Computed values

## gas-phase formation of Ni(CH₂CHCH₂)(NH₂NH) and CH₃CHCH₂ from Ni(CH₂CHCH₂)₂ and N₂H₄ by protonolysis
CCSD(T)//ωB97X-D3(BJ) results
remark: the same calculation in ωB97M-V missed its lab check on transition metals' reaction enthalpies; a large T1 diagnostic
ΔH_rxn at 298 K: 15.2 kJ mol⁻¹

## gas-phase silylation WH2Cp2 + SiH2Cl2 → WH(SiHCl2)Cp2 + H2
PBE0-D3(BJ)//ωB97X-D3(BJ) results
remark: not checked against measurements
ΔH_rxn at 298 K: -66.9 kJ mol⁻¹

## CH₄ oxidative addition at the (acac)Rh fragment to form (acac)RhH(CH₃) in the gas phase, acac: acetylacetonate
r2SCAN-D4//ωB97X-D3(BJ) results
remark: the same calculation in ωB97M-V missed its lab check on transition metals' reaction enthalpies; a ground state's spin is unsure
ΔH_rxn at 298 K: -75.0 kJ mol⁻¹

## gas-phase reaction AlH2(OEt) → AlH + EtOH
CCSD(T)//PBE0-D3(BJ) results
remark: not checked against measurements
enthalpy of reaction at 298 K: 251.1 kJ mol⁻¹